At the r2SCAN on r2SCAN+rVV10 geometries level, the reaction Si-O + HCl → Si-Cl + H-O of one molecule with one Si-O bond in boron-doped amorphous silica (4 B per 15 Si, Si30B8O72 supercell) (at one 1.62 Å bond picked for a low transition state, with the attacked Si bonded to 4 O, and the leaving O to 2 Si at an angle of 127° to the bond) (remark: not checked against measurements; the glass is a bond-switching model) shows a reactant complex energy with respect to the isolated molecule and the empty glass of -0.22 eV.
According to r2SCAN+rVV10, the reaction As-As + HCl → As-Cl + H-As of one molecule with one As-As bond in amorphous As2Se3 (at one 2.5 Å bond picked as typical, with the attacked As bonded to 2 Se and 1 As, and the leaving As to 2 Se and 1 As at angles of 89° and 101° to the bond) (remark: not checked against measurements; a learned potential made the glass) has a reactant complex energy with respect to the isolated molecule and the empty glass of 0.20 eV.